Calculated properties

TASK predicts that P vacancy point defect near the junction of GaAs(001) and In$_{0.5}$Ga$_{0.5}$P lattice-coherent with it in the plane (3.5 Å from interface 1 on the In$_{0.5}$Ga$_{0.5}$P side, at a site with 2 Ga and 2 In nearest neighbours) (remark: one site in one model; a metastable level in HSE06; includes a wider rearrangement of the stack; the same calculation in HSE06 missed its lab check) has a transition level above valence band of GaAs (-1/-2) of 1.34 eV. LAK on r2SCAN geometries gives an O atom (bonded to 1 In and 2 Ga; 2.63 Å from the defect) at interstitial H (charge -1; as H on metal; nearest metals In at 1.8 Å, In at 2.0 Å, Ga at 2.8 Å, Ga at 2.8 Å and In at 3.2 Å) in amorphous InGaO_x (In/Ga = 1/5) (remark: such values missed their lab check; a learned potential made the glass; usually not the lowest form at this charge; includes a lasting rearrangement of the glass) a quadrupole coupling C_Q of ¹⁷O of 5.34 MHz. DFT-r2SCAN predicts that bulk InSb (F-43m) in which 6.25% of the indium sites are occupied by zinc (impurity density 9.0×10²⁰ cm⁻³) (periodic dopant array, charge state q = 0, cell fixed to the undoped r2SCAN+rVV10 lattice, no SOC) (remark: not checked against measurements) has a Fermi level below the valence band edge of 0.299 eV and a Fermi level below the conduction band edge of 0.417 eV. harmonic transition-state theory on RPBE//rev-vdW-DF2 gives the reaction CoCp(CO)2* → CoCp(CO)* + CO* on Si-terminated CoSi2(111) precovered with 16.1 Si per nm² (1.49 nm² cell) (remark: may be too fast, as any rise to the separated fragments isn't counted) a log10 of the reaction probability per collision from the gas (300 °C) of -14.5. DD-r2SCAN gives the (Cl$_\text{O}$ + Mg$_\text{Zr}$) complex in monoclinic ZrO$_{2}$ (most stable geometry for each charge state) (remark: the supercell may bias an open shell's anisotropy; unreliable, as a carrier is only weakly bound; not checked against measurements) a lowest principal value of the elastic dipole (positive if it expands the crystal) (charge -2, Fermi level at the valence band top) of 4.1 eV, a middle principal value of the elastic dipole (positive if it expands the crystal) (charge -2, Fermi level at the valence band top) of 13.9 eV and a highest principal value of the elastic dipole (positive if it expands the crystal) (charge -2, Fermi level at the valence band top) of 18.6 eV. ωB97X-V gives the product complex of the vapor-phase ligand redistribution MoO$_{2}$(C$_{2}$H$_{5}$)Br + Zn(C$_{2}$H$_{5}$)$_{2}$ → MoO$_{2}$(C$_{2}$H$_{5}$)$_{2}$ + Zn(C$_{2}$H$_{5}$)Br (calculated as a singlet) a O-Zn distance (additional bond between the two reactants) of 2.02 Å, a O-Zn Mayer bond order (additional bond between the two reactants) of 0.37 and a total Hirshfeld charge on the first reactant's atoms of -0.15 e. BEEF-vdW on rescaled rev-vdW-DF2 geometries predicts that subsurface H interstitial in Ru(10-11) (H in its lowest-energy position at 2.15–4.3 Å depth, 1.5 atoms nm⁻²) (remark: the same calculation in rev-vdW-DF2 missed its lab check on pure metals) has an energy relative to H on the surface of 0.90 eV. RPBE on rescaled r2SCAN geometries predicts that a freestanding 1.06-nm-thick (100)-oriented thin film of TiN [Fm-3m, cubic] (slab of 5 atomic layers, ordered N adlayer (5.6 atoms/nm²) on the top surface, 300 K, transport along [011]) (remark: not checked against measurements) has a ballistic conductance per width (Fermi level shifted by -0.2 eV) of 13.1 G₀/nm, a ballistic conductance per width (Fermi level shifted by -0.1 eV) of 14.0 G₀/nm, a ballistic conductance per width (Fermi level shifted by +0.1 eV) of 14.9 G₀/nm and a ballistic conductance per width (Fermi level shifted by +0.2 eV) of 15.1 G₀/nm. rev-vdW-DF2 predicts that solid Fe2(C4H8Se2)(CO)6 (C4H8Se2 has SMILES CC(C[Se-])C[Se-]) (molecular crystal, space group Pnma, 4 formula units per primitive cell) (remark: this method missed its lab check on differences between like compounds; probably too high, as the crystal has no thermal expansion or disorder) has a sublimation entropy at 298 K and 1 bar of 225 J/(mol K). r2SCAN+rVV10 gives the removal of one surface atom as Mo(g) on Mo(100) surface carrying 10.1 adsorbed bromine atoms per nm², with no termination before adsorption (periodic surface cell, 0.79 nm² in area) (remark: not checked against measurements; an upper bound; r2SCAN+rVV10's magnetism here may be an artefact) a removal energy (at the easiest site found, with any ligands taken from the surface) of 6.04 eV. r2SCAN+rVV10 gives the reaction O-H* + In(NMe2)3 → O-In(NMe2)2* + HNMe2 (first ligand exchange) on α-cristobalite SiO2(101) with 4.9 single silanols per nm² (1.63 nm² cell) (remark: other bonds change too) a zero-point correction to the reaction energy (from the separated reactants to the separated products) of 0.04 eV. DFT-r2SCAN predicts that an O atom (bonded to 4 In; 2.58 Å from the defect) at an O vacancy holding one H (charge +1; as H on metal; the missing O was bonded to 4 In; nearest metals In at 2.0 Å, In at 2.4 Å, In at 2.4 Å, In at 2.9 Å and In at 3.4 Å) in amorphous InZnO_x (In/Zn = 5/1) (remark: not checked against measurements; a learned potential made the glass; without the cell's charged background, about 0.2 eV higher per unit of positive charge; with the core hole its sign may differ) has an initial-state O 1s binding-energy shift (relative to its element's mean in the defect-free film) of 0.31 eV and an initial-state O 1s binding-energy shift (relative to the same atom without the defect) of 0.37 eV. HISS gives a near-interface hydrogen interstitial in HfO$_{2}$/SiO$_{2}$/strained Si$_{0.5}$Ge$_{0.5}$(001) (lattice-matched in plane to Si) (0.6 Å into the amorphous SiO2 from interface 1, the upper (001) face of Si0.5Ge0.5 against SiO2, bonded to 1 Ge + 1 Si at charge +1, bonded to 1 Si at charge -1) (remark: one site in one model; shallow levels aren't counted; its rebonding leaves an atom further out short of a bond; its depth differs with its charge) a stable charge with the Fermi level at the VBM of Si0.5Ge0.5 of 1 e and a stable charge with the Fermi level at the CBM of Si0.5Ge0.5 of -1 e. r2SCAN+rVV10 gives H-terminated 4H-SiC(000-1) (one H per top C) with 6.1 H per nm² replaced by Br (periodic surface cell, 0.98 nm² in area) (remark: on the hexagonally stacked one of this polytype's two terraces) a mean Bader charge before the modification (surface C bonded to 1 Br of the added atoms) of -2.19 e, a mean Bader charge after the modification (surface C bonded to 1 Br of the added atoms) of -2.09 e, a mean length of the intact back bonds to Si before the modification (surface C bonded to 1 Br of the added atoms) of 1.873 Å and a mean length of the intact back bonds to Si after the modification (surface C bonded to 1 Br of the added atoms) of 1.881 Å. r2SCAN on r2SCAN+rVV10 geometries gives intact adsorbed SiMe3(NMe2) on hydroxylated alpha-phase Al$_{2}$O$_{3}$ (0001) with 15.3 × 10¹⁴ bridging OH groups per cm² (coverage 0.73 × 10¹⁴ cm⁻²) a shift of the vacuum level by the adsorbate (relative to the adsorbate-free surface) of -0.12 eV. DFT-r2SCAN gives Ni on Hf's site in HfSiO4 [I41/amd] a distance from the Ni atom to its nearest neighbour, O (charge +2) of 1.83 Å, a displacement of the Ni atom from the lattice site (charge +2) of 0.48 Å, a distance from the Ni atom to its nearest neighbour, O (charge -1) of 2.00 Å, a displacement of the Ni atom from the lattice site (charge -1) of 0.20 Å, a distance from the Ni atom to its nearest neighbour, O (charge -2) of 2.07 Å and a displacement of the Ni atom from the lattice site (charge -2) of 0.34 Å.